Computed values

HSE06 ΔSCF on r2SCAN geometries predicts that an Al-for-B substitution paired with an O-for-N substitution in h-BN [P6$_3$/mmc, #194] (at the measured lattice, charge -1, atom: B with 2 N at 1.42 to 1.44 Å and 1 O at 1.43 Å, 1.4 Å from the defect) (remark: such values missed their lab check, which had only other elements) has a B 1s core-electron binding energy shift (ΔCEBE) relative to the pristine lattice of 0.57 eV.